| Formula | Symmetry | Case | Method | Result |
|---|---|---|---|---|
| CsZn4BiAs2 | P4/mmm | at 1.5 GPa | optB88-vdW | cell volume per atom 24.7 Å3/atom |
| Na₅Li₃S₄ | Pm | - | r2SCAN+D3(BJ)-ATM | ΔHf -1.38 eV atom⁻¹ |
| BSe | P3̄m1 | - | PBEsol0 | theoretical smallest direct gap 4.593 eV |
| TaWNiCu | Pmmm | - | PBEsol | cell volume per atom 13.7 Å3/atom |